Calculated properties

WZnAl2 in Fmmm / hybrid DFT (HSE06) / average volume per atom: 14.7 A^3/atom
Ga3AlAs4 in P3m1 / r²SCAN0 / calculated minimum vertical band gap: 2.397 eV [observed: Ga0.75Al0.25As (alloy, F-43m): band gap = 1.81 eV (film, 300 K, direct, reflectivity)]